Calculated properties

crystal; case; theory; remark; out-of-plane electric field in the film (negative when opposite to the polarization) [MV/cm]
short-circuited Ru(0001)/ZrO₂(001)/Ru(0001) capacitor with a polar Pca2_1 film; film thickness: 8 cation planes, electrodes: hcp Ru strained to the film, interfaces: abrupt, single domain, P reference: cubic fluorite; TASK on r2SCAN+rVV10 geometries; "not checked against measurements; the electrode is strained by up to 5.5%"; 3.0
shorted capacitor of tetragonal (P4mm) PbZr0.5Ti0.5O3 (001) between Ru(0001) electrodes; 11 cation planes thick, ending in PbO, ordered alloy, hcp Ru strained to fit the film, single domain; LDA on r2SCAN+rVV10 geometries; "not checked against measurements; an interface reacted"; 2.6